Computed values

r2SCAN+rVV10 predicts that Fm-3m HfO2(110) on R-3m LiCoO2(0001) has a work per unit area to separate the interface into two free surfaces of 2.13 J/m^2, a shortest nearest-neighbour distance across the interface of 1.78 Å and an interface dipole potential of 1.93 eV.